Computed values

| formula | space group | system | measured | functional | result |
|---|---|---|---|---|---|
| Ge1 Ir2 Si1 | No. 4 | - | - | PBE | ρ 14.13 g/cc; average nearest-neighbour interatomic distance 2.514 Å; unit-cell parameter a 4.850 Å; b-axis lattice constant 4.840 Å; c-axis lattice parameter 4.857 Å; β (conventional cell) 91.12 degrees |
| 4H-silicon carbide | - | +1% uniaxial strain along [0001] | unstrained SiC (4H, P63mc): hole mass = 1 m_e (density-of-states) | r2SCAN | hole effective mass m_h* harmonically averaged over directions 0.678 m_0; strain energy E_s 1.793 meV atom⁻¹; uniaxial stress (tension positive) 5.547 GPa |